Computed values

compound; symmetry; case; functional; remark; result
Hf2RuTiO8; Cmmm; on the lattice of Hf2ZrTiO8; DFT-PBEsol; -; "electronic DOS in a window of about ±0.4 eV centered on the Fermi energy 0.291 states/eV per atom; degree of spin polarisation around E_F -92.85 %; max. atomic spin moment m_s 1.432 μB"
Fe2GaGe; Fm-3m; -; RPA@PBEsol; doubtful: it includes the strain energy of another functional's geometry; formation energy per atom -0.01 eV atom⁻¹
ordered Cd0.6Mg0.4S; R3m; -; DFT (LDA); -; volume per atom 23.6 Å3/atom
SrIrCoB2; I-4m2; -; DFT-r2SCAN; -; "lattice parameter along the a axis 3.765 Å; c-axis lattice parameter 10.65 Å; crystallographic density D_x 7.932 g/cc; average nearest-neighbor distance 2.285 Å"
B2Ga2Al3As7; R3m; -; DFT-r2SCAN; -; "lattice parameter along the a axis 3.842 Å; c-axis lattice parameter 66.64 Å; crystallographic density D_x 4.481 g/cc; average nearest-neighbor distance 2.293 Å"
CoNiCu8; P2/m; -; DFT-r2SCAN; -; volume per atom 11.3 Å3/atom
Mg2TiGa; P4/mmm; -; MACE-MPA-0 (machine-learned potential); -; bulk modulus B 67 GPa
Mg2Cd2STe3; Cm; -; PET-OMAD-S (machine-learned potential); -; volume per atom 30.9 Å3/atom
Ta4Nb3; P6/mmm; -; DFT-r2SCAN; -; formation energy per atom 0.14 eV atom⁻¹
HfTi2Os3Al6; Imm2; -; vdW-DF-cx; -; calculated E_g 0.18 eV
LiRuF6; P312; +2.4% biaxial strain in the (0001) plane, other dimensions held; DD-RSH-CAM; -; max. atomic spin moment m_s 2.114 μB
BaSrCa2Sn2; Pmn2_1; -; DFT-r2SCAN; -; volume per atom 36.6 Å3/atom
MgCdSc8Zr2; I4/mmm; -; DFT-r2SCAN; without LO-TO splitting; top zone-centre optical mode 266 cm⁻¹
CaAgSiGe2; I4mm; -; DFT-PBEsol; -; bulk resistivity × MFP, c direction 66.60 10⁻¹⁶ Ω m²
Nb4B2SnAs; P-6m2; -; WC; -; formation energy per atom -0.63 eV atom⁻¹
TeBr3; Cm; at 1.5 GPa; HSE06+D3; -; lowest Γ-point phonon frequency excluding acoustic modes (imaginary reported as negative) 33.85 cm⁻¹